At the r²SCAN level, CaSiO3 in Imma shows a highest polar longitudinal frequency of 895 cm-1.
According to r²SCAN, potassium yttrium fluoride (K2YF5) in Pnma, #62 has a strongest infrared line of 364 cm-1, a strongest infrared line's intensity of 298 km/mol, a total infrared intensity of 1700 km/mol and a highest polar longitudinal frequency of 465 cm-1.
At the GGA-PBEsol level, Ba(O2)5 in P4/mcc shows a strongest infrared line of 1182 cm-1, a strongest infrared line's intensity of 2760 km/mol, a total infrared intensity of 3544 km/mol and a highest polar longitudinal frequency of 1261 cm-1.
At the HSE06+SOC level, Ag8Te3Se in P1 shows a undoped Seebeck coefficient with scattering by density of states (300 K) of -941 μV/K, a undoped Seebeck coefficient with scattering by density of states (600 K) of -482 μV/K and a undoped Seebeck coefficient with scattering by density of states (900 K) of -325 μV/K.
According to r2SCAN+rVV10, zirconium tin selenide (ZrSnSe4) in Imm2, #44 (600 K) has a median speed (heat carriers along the best direction) of 1.9 km/s and a median lifetime (heat carriers along the best direction) of 5.9 ps.
At the r²SCAN level, AgZn2GaSe4 in I-42m (at 300 K) shows a lattice thermal conductivity (a) of 3.2 W/(m K), a lattice thermal conductivity (b) of 3.2 W/(m K) and a lattice thermal conductivity (c) of 3.1 W/(m K).
According to r²SCAN, lithium scandium oxide (LiScO2) in I41/amd, #141 (300 K) has a cubic forces at classical thermal displacements percent of harmonic of 14, a four phonon percent of heat carrying phonons scattering of 30 and a tunnelling percent of conductivity of 12.
Experimentally, MgF2 (rutile, P42/mnm) has a formation enthalpy of -1124 kJ/mol. According to r²SCAN, PdF2-type MgF2 has an energy of formation of -3.8 eV/atom.
According to r²SCAN, BaPtAs2O8 in P-3, #147 has a mean on site force constant (Ba) of 60 N/m, a mean on site force constant (Pt) of 733 N/m, a mean on site force constant (As) of 739 N/m and a mean on site force constant (O) of 272 N/m.
At the r²SCAN level, LiCaMgSiN3 in C2/m shows an electron Frohlich coupling of 2.59, an electron polaron binding of 187 meV, a hole Frohlich coupling of 2.48, a hole polaron binding of 177 meV, a hole polaron mass of 2.2 m_e and a mean longitudinal polar phonon of 69 meV.
At the r²SCAN level, gadolinium niobium oxide (Gd3NbO7) in Pnma, #62 (300 K) shows a cubic forces at classical thermal displacements percent of harmonic of 14, a four phonon percent of heat carrying phonons scattering of 12 and a tunnelling percent of conductivity of 29.
At the HSE06+SOC level, holes in KAuS in Cmcm shows a highest power factor over relaxation time (with a coefficient of at least 100 microvolt per K, 300 K) of 11 ×10¹⁰ W/(m K² s).
According to r²SCAN, holmium platinum silicide (HoPtSi) in Pnma, #62 has a resistivity rise at 300 K of 0.36 % per K, a resistivity at 77 K of 5.8 μΩ cm, a resistivity of 8nm wire along best of three axes at 300 K of 33 μΩ cm, a current weighted mean free path at 300 K of 6.2 nm, a Drude lifetime at 300 K of 8.5 fs and an electronic thermal conductivity by Wiedemann Franz at 300 K of 23 W/(m K).
At the HSE06+SOC level, Bi3SbSe6 in P21/m, #11 shows a undoped conductivity over relaxation time (best conducting, 600 K) of 0.0041 ×10¹⁸ per Ω m s, a undoped conductivity over relaxation time (best conducting, 900 K) of 0.10 ×10¹⁸ per Ω m s, a undoped conductivity over relaxation time (second, 600 K) of 0.0020 ×10¹⁸ per Ω m s, a undoped conductivity over relaxation time (second, 900 K) of 0.044 ×10¹⁸ per Ω m s, a undoped conductivity over relaxation time (third, 600 K) of 0.00070 ×10¹⁸ per Ω m s and a undoped conductivity over relaxation time (third, 900 K) of 0.016 ×10¹⁸ per Ω m s.
At the r2SCAN+SOC level, indium telluride (In7Te10) in R32, #155 (remark: The undoped crystal's own electrons and holes change the coefficient by 10 μV/K or more up to 10¹⁸ per cm³ at 900 K, and the second set's often at heavier doping and lower temperature too. Those values hang on the gap, and on giving electrons and holes the same relaxation time. r2SCAN usually makes a gap too narrow. In the DFT code and without spin-orbit coupling, HSE06 gives these bands a gap of 1.72 eV) shows a undoped conductivity over relaxation time (a, 600 K) of 3e-05 ×10¹⁸ per Ω m s, a undoped conductivity over relaxation time (a, 900 K) of 0.0026 ×10¹⁸ per Ω m s, a undoped conductivity over relaxation time (c, 600 K) of 4.4e-05 ×10¹⁸ per Ω m s and a undoped conductivity over relaxation time (c, 900 K) of 0.0035 ×10¹⁸ per Ω m s.
At the r²SCAN level, TbB3O6 in Pbcn (at 600 K) shows a lattice thermal conductivity of 3.5 W/(m K), an isotopically pure lattice thermal conductivity of 3.6 W/(m K), a lattice thermal conductivity in 100 nm grains of 3.2 W/(m K), a lattice thermal diffusivity of 1.0 mm²/s, an isochoric heat capacity of 3.43 MJ/(m³ K) and a heat capacity weighted anharmonic linewidth percent of frequency of 3.4.